Formula	Symmetry	Case	Functional	Result
CuS2C2O6H6	P-1, No. 2	-	PBE0	magnetic moment per atom 0.06 μB/atom
Ba2PbBi2	Cmc2_1, No. 36	-	PET-OMat-S (machine-learned potential)	formation energy -0.66 eV per atom
HfZn3Ga3	R-3m, No. 166	(0001) biaxial strain, ε = -0.5%	r2SCAN+SOC	average DOS within approximately ±0.2 eV of the Fermi level 0.250 states/eV per atom; energy difference ΔE with respect to the unstrained lattice 0.640 meV atom⁻¹; average of the two in-plane principal stresses (tension taken as positive) -1.187 GPa
CH4N2S	Pmc2_1, No. 26	-	HSE06+D3	mean atomic volume 10.9 Å3/atom
BiMn2F9	P-3m1	-	r2SCAN meta-GGA	largest on-site spin moment 3.823 μB
Ti3Co4Pt	R-3m	-	EAM (force field)	elastic tensor component C11 230.5 GPa; elastic tensor component C12 117.7 GPa; elastic tensor component C13 85.29 GPa; elastic tensor component C33 254.5 GPa; elastic tensor component C44 22.95 GPa
Zn6SSe2Te3	Amm2, No. 38	-	r2SCAN meta-GGA	effective mass of electrons 0.14 m_0
TiFe5	F-43m, No. 216	-	EAM (force field)	mean atomic volume 12.8 Å3/atom
YSc2As3	I4/mmm, No. 139	-	DFT (PBEsol)	bulk modulus B 88 GPa
Cu2MoCl6	R-3, No. 148	-	r2SCAN+rVV10	mean atomic volume 21.4 Å3/atom
Au4Ga3Bi3	P3m1, No. 156	+1% biaxial strain parallel to (0001), zero out-of-plane strain	r2SCAN+SOC	average DOS within approximately ±0.2 eV of the Fermi level 0.398 states/eV per atom
In2GaP2As	Immm, No. 71	-	MS2	average DOS within approximately ±0.2 eV of the Fermi level 0.511 states/eV per atom